RPBE on rescaled r2SCAN geometries predicts that the Cl-H pair (Cl off-centre on a vacant Ru site and interstitial H) in Ru [P63/mmc] (96-site supercell) (remark: not checked against measurements; may include binding to the vacancy beside Cl; only an order of magnitude, with no vibrational entropy) has a log10 of the equilibrium pairing constant (the pairs' concentration over the product of the lone atoms', all per host atom, in dilute solution at 100 °C) of 4.4 and a log10 of the equilibrium pairing constant (the pairs' concentration over the product of the lone atoms', all per host atom, in dilute solution at 400 °C) of 2.7.

PBEsol on rescaled r2SCAN geometries predicts that the Cu_Mo + H_i defect complex in molybdenum (Mo) [No. 229] (108-site supercell) (remark: not checked against measurements; only an order of magnitude, with no vibrational entropy) has a log10 of the equilibrium pairing constant (the pairs' concentration over the product of the lone atoms', all per host atom, in dilute solution at 100 °C) of 6.2 and a log10 of the equilibrium pairing constant (the pairs' concentration over the product of the lone atoms', all per host atom, in dilute solution at 400 °C) of 3.7.